crystal; symmetry; system; theory; calculated electronic band gap [eV]
Co2Fe2Si; R-3m; cell parameters taken from Fe2Co2Al; PBEsol+SOC; 0.00